ωB97X-D3(BJ) gives gaseous MnH(CO)5⁺ (doublet, cation of: pentacarbonylhydridomanganese) a maximum bond angle θ(C-Mn-H) of 180 °.